Computed values

Sr<sub>4</sub>Ca<sub>4</sub>Co<sub>5</sub>Fe<sub>3</sub>O<sub>24</sub> [#1] by r²SCAN+U => Co–O nearest-neighbor distance 1.77 Å, Fe–O nearest-neighbor distance 1.85 Å, Ca–O nearest-neighbor distance 2.33 Å, Sr–O nearest-neighbor distance 2.47 Å